DFT results

Task: estimate the transition-state theory on optB88-vdW//r2SCAN+rVV10 result for the reaction O-H* + InMe3 → O-InMe2* + CH4 (InMe3 = trimethylindium) at a full inhibitor layer of aniline (bound by aniline + OH* → C6H6N* + H2O; 4.2 per nm²) on amorphous HfO2 with 6.7 OH per nm² (1.19 nm² cell, gas at 10 Pa) (remark: not checked against measurements; one patch of a glass that a learned potential made; with estimated vibrations).
Answer: log10 of the net rate per site in s⁻¹, ignoring competing reactions (150 °C) -11.7, log10 of the net rate per site in s⁻¹, ignoring competing reactions (250 °C) -10.1 and log10 of the net rate per site in s⁻¹, ignoring competing reactions (350 °C) -9.0